r²SCAN run on Cs₂AgF₄ (I4/mmm) finished: unscreened plasma energy of the conduction electrons = 1.68 eV, smallest principal Drude plasma energy ħω_p = 0.10 eV, lowest plasmon energy = 1.69 eV, interband transition threshold = 0.33 eV, width of the transparency window above the plasmon = 7.23 eV, absorptance averaged over the solar spectrum in the opaque limit = 80 %
r²SCAN run on LaCrSi (Pnma) finished: formation energy from the elements = -0.49 eV per atom